We ran band alignment in G0W0 (on r2SCAN's bands) on a (100)-oriented surface of barium yttrium oxide (Pmmn, no. 59) and found that its E_vac − E_VBM (G0W0, lowest-energy surface) is 3.99 eV and its EA (G0W0) is -1.70 eV. When SrZn3Al2 (Cmmm, no. 65) is calculated with LDA, the crystal density is 5.22 g/cm^3, the energy above the lowest-energy combination of other phases is 41 meV per atom and the DOS at the Fermi level is 0.26 per eV per atom.